r2SCAN-D4/SMD//B3LYP-D4 with no outer waters predicts that the aqueous conversion of [Fe(C2H6O2)(H2O)4]³⁺ (octahedral, sextet, ligand bound by 2 alcohol OH, protonated at coordinated alcohol O ×2) to [Fe(C2H6O2)(H2O)5]³⁺ (octahedral, sextet, ligand bound by 1 alcohol OH, protonated at alcohol O and coordinated alcohol O) (balanced by liquid water; ligand, in any protonation state: ethylene glycol) (remark: not checked against measurements) has a standard Gibbs energy change at 25 °C of -2.0 kJ/mol.
PBE0-D3(BJ)/SMD//B3LYP-D4 with no outer waters gives the aqueous conversion of [TeO2(OH)4]²⁻ (octahedral, singlet) to [TeO4]²⁻ (tetrahedral, singlet) (balanced by liquid water) (remark: not checked against measurements) a standard Gibbs energy change at 25 °C of -17.0 kJ/mol.
PBE0-D3(BJ)/SMD//B3LYP-D4 with no outer waters gives the aqueous conversion of [Fe(C2H5O7P2)(OH)(H2O)3]⁻ (octahedral, sextet, ligand bound by 2 phosphoryl O, protonated at alcohol O and phosphoryl O) to [Fe(C2H5O7P2)(OH)(H2O)2]⁻ (trigonal bipyramidal, sextet, ligand bound by 2 phosphoryl O, protonated at alcohol O and phosphoryl O) (balanced by liquid water; ligand, in any protonation state: 1-hydroxyethane-1,1-diphosphonate) (remark: not checked against measurements) a standard Gibbs energy change at 25 °C of 3.6 kJ/mol.
ωB97M-V/SMD//B3LYP-D4 with no outer waters gives the aqueous conversion of [Bi(C2H3N3)(H2O)7]³⁺ (square antiprismatic, singlet, ligand bound by 1 ring N, protonated at ring N) to [Bi(C2H3N3)(H2O)6]³⁺ (pentagonal bipyramidal, singlet, ligand bound by 1 ring N, protonated at ring N) (balanced by liquid water; ligand, in any protonation state: 1,2,4-triazole) (remark: not checked against measurements) a standard Gibbs energy change at 25 °C of 12.5 kJ/mol.
ωB97M-V/SMD//B3LYP-D4 with no outer waters gives the aqueous conversion of [La(OH)2(H2O)5]⁺ (distorted pentagonal bipyramidal, singlet) to [La(OH)2(H2O)3]⁺ (square pyramidal, singlet) (balanced by liquid water) (remark: not checked against measurements) a standard Gibbs energy change at 25 °C of -11.3 kJ/mol.
ωB97M-V/SMD//B3LYP-D4 with 12 explicit outer waters and a learned potential's vibrations gives the aqueous conversion of [PbCl(OH)(H2O)2] (seesaw, singlet) to [PbCl(OH)(H2O)] (trigonal pyramidal, singlet) (balanced by liquid water) (remark: not checked against measurements; unsure by about 10 kJ/mol) a standard Gibbs energy change at 25 °C of 13.0 kJ/mol.
PBE0-D3(BJ)/SMD//B3LYP-D4 with no outer waters predicts that the aqueous conversion of [Ta(O2)2(OH)3]²⁻ (distorted pentagonal bipyramidal, singlet, ligand bound by 4 O) to [TaO(O2)2(OH)]²⁻ (pentagonal pyramidal, singlet, ligand bound by 4 O) (balanced by liquid water; ligand, in any protonation state: peroxide) (remark: not checked against measurements) has a standard Gibbs energy change at 25 °C of 1.3 kJ/mol.
ωB97M-V/SMD//B3LYP-D4 with no outer waters gives the aqueous conversion of [Al(C2H3O3)(H2O)4]²⁺ (octahedral, singlet, ligand bound by 1 alcohol OH and 1 carboxyl O, protonated at coordinated alcohol O) to [Al(C2H3O3)(H2O)5]²⁺ (octahedral, singlet, ligand bound by 1 carboxyl O, protonated at alcohol O) (balanced by liquid water; ligand, in any protonation state: glycolate) (remark: not checked against measurements) a standard Gibbs energy change at 25 °C of 25.9 kJ/mol.
ωB97M-V/SMD//B3LYP-D4 with 12 explicit outer waters and a learned potential's vibrations gives the aqueous conversion of [Sn(C2O4)(OH)2(H2O)2] (octahedral, singlet, ligand bound by 2 carboxyl O) to [Sn(C2O4)(OH)2(H2O)3] (pentagonal bipyramidal, singlet, ligand bound by 2 carboxyl O) (balanced by liquid water; ligand, in any protonation state: oxalate) (remark: not checked against measurements; unsure by about 10 kJ/mol) a standard Gibbs energy change at 25 °C of 26.0 kJ/mol.
LC-ωPBE-D3(BJ)/SMD//B3LYP-D4 with no outer waters predicts that the aqueous conversion of [Ta(C2H3O2)(OH)5]⁻ (octahedral, singlet, ligand bound by 1 carboxyl O) to [Ta(C2H3O2)(OH)5]⁻ (pentagonal bipyramidal, singlet, ligand bound by 2 carboxyl O) (ligand, in any protonation state: acetate) (remark: not checked against measurements) has a standard Gibbs energy change at 25 °C of 7.5 kJ/mol.
ωB97M-V/SMD//B3LYP-D4 with no outer waters predicts that the aqueous conversion of [MgCl(OH)(H2O)4] (octahedral, singlet) to [MgCl(OH)(H2O)3] (trigonal bipyramidal, singlet) (balanced by liquid water) (remark: not checked against measurements) has a standard Gibbs energy change at 25 °C of 4.3 kJ/mol.
r2SCAN-D4/SMD//B3LYP-D4 with no outer waters predicts that the aqueous conversion of [TeO2(OH)4]²⁻ (octahedral, singlet) to [TeO3(OH)2]²⁻ (trigonal bipyramidal, singlet) (balanced by liquid water) (remark: not checked against measurements) has a standard Gibbs energy change at 25 °C of 9.2 kJ/mol.
ωB97M-V/SMD//B3LYP-D4 with no outer waters predicts that the aqueous conversion of [Co(C6H4O2)(OH)(H2O)]⁻ (distorted tetrahedral, quartet, ligand bound by 2 phenolic O) to [Co(C6H5O2)(OH)2(H2O)]⁻ (tetrahedral, quartet, ligand bound by 1 phenolic O, protonated at phenolic O) (balanced by liquid water; ligand, in any protonation state: catecholate) (remark: not checked against measurements) has a standard Gibbs energy change at 25 °C of 30.6 kJ/mol.
PBE0-D3(BJ)/SMD//B3LYP-D4 with no outer waters gives the aqueous conversion of [MoO2(C6H5O7)(OH)]²⁻ (distorted octahedral, singlet, ligand bound by 1 alcohol O and 2 carboxyl O, protonated at carboxyl O) to [MoO2(C6H5O7)(OH)(H2O)]²⁻ (octahedral, singlet, ligand bound by 1 alcohol O and 1 carboxyl O, protonated at carboxyl O) (balanced by liquid water; ligand, in any protonation state: citrate) (remark: not checked against measurements) a standard Gibbs energy change at 25 °C of 34.9 kJ/mol.
r2SCAN-D4/SMD//B3LYP-D4 with no outer waters gives the aqueous conversion of [La(NH2OH)(H2O)7]³⁺ (dodecahedral, singlet, ligand bound by 1 O on N, protonated at amine N) to [La(NH2OH)(H2O)8]³⁺ (capped square antiprismatic, singlet, ligand bound by 1 O on NH, protonated at coordinated O on N) (balanced by liquid water; ligand, in any protonation state: hydroxylamine) (remark: not checked against measurements) a standard Gibbs energy change at 25 °C of -0.4 kJ/mol.
r2SCAN-D4/SMD//B3LYP-D4 with no outer waters predicts that the aqueous conversion of [Ni(NH3)3(OH)(H2O)2]⁺ (octahedral, triplet) to [Ni(NH3)3(OH)]⁺ (square planar, singlet) (balanced by liquid water) (remark: not checked against measurements) has a standard Gibbs energy change at 25 °C of 15.4 kJ/mol.
r2SCAN-D4/SMD//B3LYP-D4 with no outer waters predicts that the aqueous conversion of [Cu(C2H2O2S)(H2O)3] (square pyramidal, doublet, ligand bound by 1 carboxyl O and 1 thiol S) to [Cu(C2H2O2S)(H2O)2] (square planar, doublet, ligand bound by 1 carboxyl O and 1 thiol S) (balanced by liquid water; ligand, in any protonation state: thioglycolate) (remark: not checked against measurements) has a standard Gibbs energy change at 25 °C of -0.1 kJ/mol.
PBE0-D3(BJ)/SMD//B3LYP-D4 with no outer waters predicts that the aqueous conversion of [Ce(HPO4)(H2O)8]⁺ (tricapped trigonal prismatic, doublet, ligand bound by 1 phosphoryl O, protonated at phosphoryl O) to [Ce(HPO4)(H2O)7]⁺ (dodecahedral, doublet, ligand bound by 1 phosphoryl O, protonated at phosphoryl O) (balanced by liquid water; ligand, in any protonation state: phosphate) (remark: not checked against measurements) has a standard Gibbs energy change at 25 °C of -6.2 kJ/mol.
ωB97M-V/SMD//B3LYP-D4 with no outer waters predicts that the aqueous conversion of [ZrF(OH)4(H2O)]⁻ (distorted octahedral, singlet) to [ZrF(OH)4]⁻ (trigonal bipyramidal, singlet) (balanced by liquid water) (remark: not checked against measurements) has a standard Gibbs energy change at 25 °C of 8.4 kJ/mol.
LC-ωPBE-D3(BJ)/SMD//B3LYP-D4 with no outer waters predicts that the aqueous conversion of [SbF2(OH)(H2O)2] (distorted square pyramidal, singlet) to [SbF2(OH)(H2O)] (seesaw, singlet) (balanced by liquid water) (remark: not checked against measurements) has a standard Gibbs energy change at 25 °C of -12.9 kJ/mol.
PBE0-D3(BJ)/SMD//B3LYP-D4 with no outer waters predicts that the aqueous conversion of [Ge(H2PO4)(OH)3(H2O)] (trigonal bipyramidal, singlet, ligand bound by 1 phosphoryl O, protonated at phosphoryl O ×2) to [Ge(H2PO4)(OH)3] (tetrahedral, singlet, ligand bound by 1 phosphoryl O, protonated at phosphoryl O ×2) (balanced by liquid water; ligand, in any protonation state: phosphate) (remark: not checked against measurements) has a standard Gibbs energy change at 25 °C of -5.3 kJ/mol.
LC-ωPBE-D3(BJ)/SMD//B3LYP-D4 with no outer waters gives the aqueous conversion of [Hf(NH2O)(OH)3(H2O)2] (distorted pentagonal bipyramidal, singlet, ligand bound by 1 O on N and 1 amine N) to [Hf(NH2OH)(OH)4(H2O)] (octahedral, singlet, ligand bound by 1 O on N, protonated at amine N) (balanced by liquid water; ligand, in any protonation state: hydroxylamine) (remark: not checked against measurements) a standard Gibbs energy change at 25 °C of -6.2 kJ/mol.
r2SCAN-D4/SMD//B3LYP-D4 with no outer waters predicts that the aqueous conversion of [Ta(HCO3)(OH)4(H2O)] (distorted octahedral, singlet, ligand bound by 1 O, protonated at O) to [Ta(CO3)(OH)3(H2O)2] (pentagonal bipyramidal, singlet, ligand bound by 2 O) (balanced by liquid water; ligand, in any protonation state: carbonate) (remark: not checked against measurements) has a standard Gibbs energy change at 25 °C of 4.1 kJ/mol.
ωB97M-V/SMD//B3LYP-D4 with no outer waters gives the aqueous conversion of [Ge(C6H5O7)(OH)2(H2O)]⁻ (octahedral, singlet, ligand bound by 1 alcohol O and 2 carboxyl O, protonated at carboxyl O) to [Ge(C6H5O7)(OH)2]⁻ (square pyramidal, singlet, ligand bound by 1 alcohol O and 2 carboxyl O, protonated at carboxyl O) (balanced by liquid water; ligand, in any protonation state: citrate) (remark: not checked against measurements) a standard Gibbs energy change at 25 °C of 10.8 kJ/mol.